DFT results

When Y3PbGeSi2 in P-1, no. 2 is calculated with DFT-r2SCAN, the D(E) averaged from about 0.4 eV below to about 0.4 eV above E_F is 0.418 states/eV per atom and the ΔH_mix relative to Y3Ge2Si2 (C2/m) and Y3Pb2Si2 (C2/m) is 20.34 meV atom⁻¹. We ran r2SCAN+D4 on a chlorine substitutional on oxygen (6-fold site) in BaSr2MgSi2O8 in P-3m1, no. 164 (substituted fraction x = 1/24) and found that its net spin magnetization integrated over the cell is 1 μB and its largest local spin magnetic moment μ_spin is 0.086 μB. When an arsenic substitutional on germanium in Ca3PdAl3Ge2 in P31m, no. 157 (substituted fraction x = 1/6) is calculated with SG4 (remark: doubtful: it includes the strain energy of another functional's geometry), the energy of substitution is -0.88 eV. We ran DFT-PBEsol on Ba2Zn4In3Sn in P-4m2, no. 115 and found that its D(E) averaged from about 0.4 eV below to about 0.4 eV above E_F is 0.412 states/eV per atom.